| Crystal | Symmetry | System | Functional | Shortest P-Cu distance [Å] | Displacement of P off the lattice site [Å] |
|---|---|---|---|---|---|
| Cu | Fm-3m | Al_Cu–P_Cu defect pair, 108-site supercell, pair separation 2.71 Å, lattice-site separation 2.53 Å, 4 common host neighbors | r²SCAN | 2.43 | 0.12 |